DFT results

monoclinic AlAsO4 (aluminum orthoarsenate) (P2_1, #4) by PBEsol (remark: doubtful) -> hole effective mass (harmonic mean over directions) 3.299 mₑ